Simulation summary

With PBEsol ΔSCF on HSE06 geometries, we obtain for an O atom (bonded to 2 Zn at 1.87 to 2.12 Å, 1 Ga at 1.90 Å and 1 In at 2.29 Å; 4.5 Å from the defect's centre; 1.4 Å into the amorphous InGaZnO4 from the interface) at an O vacancy (charge +2; 2.4 Å into the amorphous InGaZnO4 from the interface) in a stack of amorphous HfO2 on amorphous InGaZnO4 (remark: atoms' shifts narrowly missed their lab check; one small model of the interface; includes a wider rearrangement of the stack; atoms move off their sites) an O 1s core-level shift relative to the same atom in the defect-free structure of 0.76 eV, an initial-state term of ΔE_B(O 1s) relative to the same atom in the defect-free model of 0.87 eV and a final-state relaxation contribution to the O 1s BE shift vs. the same atom with no defect of -0.11 eV.

Calculations on an O atom (in C5HF6O2; bonded to C, and to Mg of the surface; accepting an H bond from O; one of 2 alike) of reacted hexafluoroacetylacetone (enol) (split into C5HF6O2 (on Mg) and H (on O)) on clean MgO(100) surface (0.71 nm⁻² coverage) with r2SCAN ΔSCF on r2SCAN+rVV10 geometries (remark: not checked against measurements; other products may be lower) yield an initial-state part of the O 1s shift (relative to O bonded to C in gaseous Hhfac) of -1.31 eV.

With LAK ΔSCF on r2SCAN geometries, we obtain for a Zr atom (bonded to 6 O at 2.04 to 2.25 Å; 3.4 Å from the defect's centre; 3.1 Å into the orthorhombic Hf0.5Zr0.5O2 from the electrode's outer plane that the polarization points towards) at C on O's site (in the electrode's outer plane that the polarization points towards) in a stack of o-phase Hf₀.₅Zr₀.₅O₂ with W(001) top and bottom electrodes and 6.0 added O per nm² (remark: atoms' shifts narrowly missed their lab check; one small model of the interface; the stack has a lower, rebuilt form; atoms move off their sites; without the defect, a final state screened by an electron from the metal, up to 1 eV under the poorly screened one; a final state screened by an electron from the metal, up to 1 eV under the poorly screened one) a Zr 3d core-level shift relative to the same atom in the defect-free structure of 0.01 eV.

With ωB97M-V/SMD//B3LYP-D4, we obtain for the cleavage of the Zr–O bond by HCl in water for the Zr(OH)₂F-OZr(OH)₃ cluster model of ZrO₂ (3 additional explicit water molecules, 1 M preassociated etchant, incoming ligand binds to the metal first) (remark: this method missed its lab check; the change with temperature is unreliable; the metal has fewer neighbors than in many solids, so may react far more easily than its film; the metal may hold too few waters; ωB97M-V's barriers on metals are below measured ones; forms with a further bridge, which can be much lower, were left out) an activation free energy at 80 °C (largest rise from the reactants or any earlier minimum, on or off the pathway) of 55.0 kJ mol⁻¹.

With HSE06 hybrid DFT, we obtain for a cobalt atom occupying a silicon lattice site (CoSi) in zinc blende Si₀.₅Ge₀.₅ (an ordered alloy, charge -2, spin 3/2, about Td symmetry, nucleus: Si with 4 Ge at 2.39 to 2.41 Å, 3.92 Å from the atom with the most spin, mean of 12 alike) a spin density integrated over the atom's Voronoi cell of 0.016 electrons, a net s-electron spin within the atom's projector augmented-wave sphere of 0.002 electrons, a PAW-sphere p spin population of the atom of 0.003 electrons and a d-orbital spin population in the atom's PAW sphere of 0.001 electrons.

Calculations on the reaction AsH3(g) + Cl* → AsH2* + HCl(g) (exchange with a surface group; the molecule's H atom bonds to the surface group's Cl atom, and the rest of the molecule stays on the surface) at a surface In atom on InP (110) surface, otherwise clean (neighbouring P site occupied by H, cell area 1.47 nm²) with r2SCAN+rVV10 (remark: not checked against measurements) yield an adsorption energy before reaction (negative if bound) of -0.87 eV, an E(separated products) − E(separated reactants) of 0.78 eV, a product-complex energy relative to the separated reactants (products adsorbed, not yet desorbed) of 0.35 eV and a desorption energy of the gaseous product of 0.43 eV.

With ωB97M-V/SMD//B3LYP-D4, we obtain for the oxidation of the Ge–Si bond in the SiGe cluster model GeH(SiH₃)₂-SiH₃ by H₂SO₅ in aqueous solution (3 extra explicit H2O, preassociated etchant at 1 mol/L, concerted oxidation) (remark: this method missed its lab check; probably too high, as this functional overestimates saddles with a long O-O bond) a transition-state Gibbs free energy relative to separated reactants, Ge-O and Si-O formation, Ge-Si and O-O cleavage and H transfer at 25 °C of 134.3 kJ mol⁻¹.

With RPBE, we obtain for NbN (niobium nitride) in Fm3̄m, cubic (shear plane (110), shear direction [001], remaining stresses zero) (remark: in r2SCAN the structure is unstable, or nearly so, even before it's strained) a τ_true at shear strain γ = 17.5% of 10.4 GPa, a τ_true at shear strain γ = 21% of 12.5 GPa, a τ_true at shear strain γ = 24.5% of 15.8 GPa, a τ_true at shear strain γ = 28% of 19.9 GPa, a τ_true at shear strain γ = 31.5% of 25.2 GPa and a τ_true at shear strain γ = 35% of 31.3 GPa.

Calculations on the aqueous cleavage of the Zn-Te bond of Zn(OH)(H2O)2-TeH (a cluster model of ZnTe) by water (3 further explicit waters, in pure water, hydrolysis) with LC-ωPBE-D3(BJ)/SMD//B3LYP-D4 (remark: this method missed its lab check; the vibrations don't confirm a saddle; the metal has fewer neighbors than in many solids, so may react far more easily than its film; the metal may hold too few waters; ωB97M-V's barriers on metals are below measured ones) yield a Gibbs free energy barrier at 25 °C (largest rise from the reactants or any preceding minimum) of 49.5 kJ mol⁻¹ and a log10 of the pseudo-first-order Eyring rate constant per bond in s⁻¹ at 25 °C in pure water of 4.1.

Calculations on thermal ALD of Ir on Ir(211) from Ir(EtCp)(cod), then O3 (doses: 10 Pa for 2 s then 100 Pa for 10 s, with 5 s purges, cod: 1,5-cyclooctadiene) with a mean-field microkinetic model on rev-vdW-DF2 (worse than guessing on published processes) (remark: this model missed its lab check; every site acts as a step edge in the model; the precursor already loosens a ligand as it lands; the model has no sink for the precursor's carbon, so any that stays limits growth; crowding rests on a rough rule; saturation is unsure, as dense layers rebuild the surface; etching; that may be false, as this functional puts deposition too far uphill; the outcome rests on a by-product's vapour pressure, which is very unsure; etching may be this functional's error) yield a net Ir growth per cycle at 400 °C of -5.3 atoms/nm².

With GGA-PBEsol, we obtain for the zirconium adatom on the silicon-terminated (110) face of C49-phase ZrSi₂ (top atoms rearranged into the most stable geometry found in the bulk-terminated surface cell) (remark: the same calculation in r2SCAN missed its lab check on pure metals' adatoms; its lowest form is Si vacancy plus Zr on Si's site plus 2 × Si adatom; a lower path may exist; this form of the face wouldn't be stable in equilibrium) a migration energy along [001] of 1.36 eV, an E_a of diffusion ∥ [001], formation energy included, stoichiometric crystal at 300 °C of 2.20 eV, a saddle-point energy E_sp for jumps parallel to [001], measured from the unreconstructed defect of 0.30 eV, a migration barrier across [001] of 2.98 eV, an activation energy for diffusion perpendicular to [001] (formation + migration), stoichiometric crystal at 300 °C of 3.81 eV and an energy barrier for migration transverse to [001] from the lowest metastable minimum on the path of 1.92 eV.

Calculations on the beryllium–calcium complex (BeGa–CaGa) in wurtzite gallium nitride in P6₃mc, hexagonal (charge -1, spin 1/2, about C1 symmetry, nucleus: Be with 4 N at 1.79 to 1.81 Å, part of the defect, 1.8 Å from the atom with the most spin) with HSE06 hybrid DFT yield a smallest-magnitude principal ⁹Be hyperfine value of 2.54 MHz, an intermediate-magnitude principal ⁹Be hyperfine value of 5.24 MHz and a principal ⁹Be hyperfine coupling largest in magnitude of 6.01 MHz.

With r2SCAN meta-GGA, we obtain for Os (osmium) in P6₃/mmc, hexagonal (under uniaxial tension along [21̄1̄0], all other stress components relaxed) a transverse strain ε_⊥ orthogonal to [0001] and the load under an applied tensile strain of 13.8% of -3.7 % and a transverse strain ε_⊥ orthogonal to [0001] and the load under an applied tensile strain of 15% of -4.1 %.

Calculations on the aqueous cleavage of the Ge-O bond of GeH(SiH3)2-OH (a cluster model of SiGe) by HF with H3O⁺ (3 further explicit waters, etchant at 1 mol/L, its parts already together, associative path) with ωB97M-V/SMD//B3LYP-D4 (remark: this method missed its lab check; a structure keeps a stray imaginary mode) yield an electronic energy of the entrance-channel complex relative to the separated-reactant asymptote of -43.9 kJ mol⁻¹.

With r2SCAN on HSE06 geometries, we obtain for the silicon–yttrium complex (SiHf–YHf) in HfSiO₄ (hafnium silicate) in I4₁/amd, tetragonal (charge -2, spin 1/2, about C1 symmetry, nucleus: Si with 3 O at 1.70 to 1.75 Å, part of the defect and with the most spin) a spin density integrated over the atom's Voronoi cell of 0.633 electrons.

With GGA-PBEsol, we obtain for the band of the N-H stretch of NH bonded to N and two Rh (one mode per cell) at the reacting site after the step N2H4 → NHNH2* + H* (N2H4 dissociates at a bond to H) on clean Rh(111) (computational cell 1.0 nm² in area) (remark: not checked against measurements; the product may have lower forms) an infrared intensity per cell for polarization perpendicular to the surface of 4.9 km/mol.

Calculations on titanium diffusing by the vacancy mechanism in Hf (hafnium) in P6₃/mmc, hexagonal (on the Hf sublattice, in a pair with one Hf vacancy) with RPBE on r2SCAN geometries (remark: not checked against measurements) yield a migration barrier in all three dimensions of 0.92 eV, a highest saddle-point energy for solute jumps, relative to the most stable solute–vacancy pair of 0.92 eV and a vacancy–solute binding energy, positive for attraction of 0.01 eV.

With DD-RSH-CAM, we obtain for interstitial argon (Arᵢ) in alpha-arsenic triselenide (remark: the carriers may be the host's own; a lower state may be missing; the guest may have taken a host atom's site; this method missed its lab check) a transition level ε(2+/0) measured from the VBM of 0.43 eV and a transition level ε(2+/0) measured down from the CBM of 1.73 eV.

With GGA-PBEsol, we obtain for the band of the C-C stretch of CH2 bonded to two C (mixed with the bend of CH bonded to two C and Ru; one mode per cell) at the reacting site after the step Ru(chd)(CO)3 → Ru(chd)(CO)2* + CO (chd = 1,3-cyclohexadiene) on hydroxylated (101) face of α-cristobalite SiO₂ with 4.9 OH nm⁻² present as single silanols (computational cell 1.6 nm² in area) (remark: not checked against measurements; the product may have lower forms) an infrared intensity per cell for polarization perpendicular to the surface of 0.4 km/mol.

Calculations on germanium-doped AlSb (F-43m) with a dopant concentration of 5.4×10²⁰ atoms/cm³ (3.12% of the antimony replaced) (neutral dopant repeated periodically, cell clamped at the dopant-free r2SCAN+rVV10 lattice, SO coupling ignored) with TASK on r2SCAN geometries (remark: the same calculation in HSE06 missed its lab check) yield a calculated band-gap change ΔE_g for jellium hole doping of the pure host to the same carrier concentration of 0.019 eV, a m*_h,opt of the undoped host at matched carrier density with jellium compensation of 0.410 m₀ and an unscreened plasma frequency ħω_p (undoped host, same hole density, compensating jellium) of 1.34 eV.

Calculations on Ge on Si's site in Si2N2O in Cmc21 (charge -2, atom: N with 2 Si at 1.68 Å and 1 Ge at 2.04 Å, 1.8 Å from the defect) with HSE06 ΔSCF on r2SCAN geometries (remark: such values missed their lab check; metastable, as the same atoms form a lower defect) yield a ΔE_B(N 1s) relative to the perfect crystal of -2.59 eV.

Calculations on the second transition state in the aqueous cleavage of the Si-H bond of Si(OSiH3)(SiH3)2-H (a cluster model of silicon's native oxide) by water (helped by H3PO4) (3 further explicit waters, etchant at 1 mol/L, associative path; at this point: 2 H transfers) with ωB97M-V/SMD//B3LYP-D4 yield a Wiberg bond index of the Si–H bond to the leaving group of 0.75, an intrinsic atomic orbital (IAO) charge on the Si center of 0.75 e and an IAO atomic charge on the departing H atom of -0.28 e.

With r2SCAN meta-GGA, we obtain for an O atom (bonded to 1 Ga and 2 Zn; 3.86 Å from the defect) at interstitial H (charge +1; as a hydroxyl; nearest metals Ga at 2.3 Å, Zn at 2.4 Å, Zn at 2.5 Å, Ga at 2.7 Å and Ga at 2.8 Å) in a-Ga-Zn-O (cation ratio Ga:Zn = 1:1) (remark: not checked against measurements; a learned potential made the glass; without the cell's charged background, about 0.2 eV higher per unit of positive charge; with the core hole its sign may differ) an initial-state O 1s core-level binding energy shift relative to the O average in the defect-free film of 0.04 eV and an initial-state O 1s core-level binding energy shift relative to the same atom in the defect-free structure of 0.06 eV.

With HSE06 hybrid DFT, we obtain for N on O's site with added H near the interface of amorphous SiO2 on amorphous InGaZnO4 (1.1 Å into the amorphous InGaZnO4 from interface 2) (remark: one site in one model; the passivant doesn't stay bonded at the defect) an integrated spin density in charge state +2 of 0.00 μB.

With r2SCAN+rVV10 on rescaled rev-vdW-DF2 geometries, we obtain for Ta substituting for one Si atom in the outermost layer of the Si/Ti-terminated C54-TiSi₂(131) surface (crystal axes a, b, c in order of increasing length) (remark: the same calculation in rev-vdW-DF2 missed its lab check on pure metals) a substitution energy of Ta for Si relative to bulk Ta and bulk Si of 1.82 eV and a segregation energy E_seg with respect to the same type of site at a depth of 4.6 Å (negative if this site is favoured) of 0.24 eV.

Calculations on an In atom (neighbours O at 2.13, 2.13, 2.14, 2.15 and 2.22 Å; nearest metal Ga at 3.10 Å; 2.49 Å from the defect) at an O vacancy with one H 4.0 Å away (charge 0; as H on metal; the missing O was bonded to 4 Zn; the metals nearest to the vacant site are Zn at 1.7 Å, Zn at 1.9 Å, Zn at 2.0 Å, In at 2.5 Å and Zn at 3.2 Å) in amorphous In-Ga-Zn oxide (In:Ga:Zn = 5:1:6) with LAK on r2SCAN geometries (remark: a learned potential made the glass; it may ionize in a larger cell; this form is never the stable one in HSE06) yield a s-channel spin population in the atom's projector augmented-wave sphere of 0.004 electrons, an atomic p spin population (PAW sphere) of 0.002 electrons and a d-orbital spin population in the atom's PAW sphere of 0.001 electrons.

Calculations on Mo₅Si₃ (pentamolybdenum trisilicide) in I4/mcm, tetragonal (structure type W₅Si₃, tensile axis ∥ [100], other σ_ij = 0) with GGA-PBEsol (remark: not checked against measurements) yield an engineering strain corresponding to the ideal tensile strength of 17.5 %.

With r2SCAN meta-GGA, we obtain for the nitrogen–vacancy complex (NO–VO) in zincite (zinc oxide) (charge +1, Cs symmetry, local vibrational mode: the 3rd highest of 3 found about its light atoms, mostly of atoms other than the defect's N, in a phonon gap) (remark: its lab check passed, but had no case like this) a vibrational frequency in the harmonic approximation of 279 cm⁻¹.

Calculations on a Zn atom (with a share of the trapped electrons; neighbours O at 1.93 and 2.05 Å; nearest metal Zn at 2.58 Å; 1.93 Å from the defect) at an O vacancy holding one H (charge -1; as H on metal; the missing O was bonded to 2 In and 2 Zn; nearest metals Zn at 1.9 Å, In at 1.9 Å, Zn at 2.1 Å, In at 2.4 Å and Zn at 2.7 Å) in a-In-Zn-O (cation ratio In:Zn = 1:3) with LAK on r2SCAN geometries (remark: such values missed their lab check; a learned potential made the glass; it may ionize in a larger cell; metals trap two of the electrons, and in HSE06 such forms are almost never as stable as charge +1) yield a zinc-67 quadrupolar coupling C_Q of 39.1 MHz and a η_Q of 0.64.

Calculations on Zn_6 cluster adsorbed on Ag(111) (most stable three-dimensional or standing geometry) with r2SCAN+rVV10 yield a d_min(Zn-Zn) in the cluster of 2.49 Å, a minimum distance to surface Ag atoms of 2.57 Å, a net atomic charge summed over the cluster, Bader method of 0.66 e, a net Hirshfeld spin moment of the cluster of 0.0 μB and a cluster–support adhesion energy, E_adh (gas-phase cluster fixed in the adsorbed geometry as reference, positive for binding) of 6.57 eV.

Calculations on IrF₆* → IrF₅* + F* on Al-precovered Al/Ir-terminated IrAl(110) (3.9 Al/nm²) (slab area 1.02 × 10⁻¹⁴ cm² per cell) with rev-vdW-DF2 (remark: this method missed its lab check on clean surfaces' barriers; only an estimate, as no saddle converged; the top lies below the separated reactants or products) yield a transition-state energy referenced to the vapor-phase reactant of -7.83 eV.

With r2SCAN meta-GGA, we obtain for interstitial hydrogen near the interface between amorphous Al₂O₃ and bixbyite In₂O₃(001) (1.2 Å inside a-Al₂O₃ from interface 1, coordinated by 1 O (q = +1) or 2 In (q = -1)) (remark: one site in one model; shallow levels aren't counted) a lowest-energy charge state throughout the gap of In₂O₃ (bixbyite) of 1 e.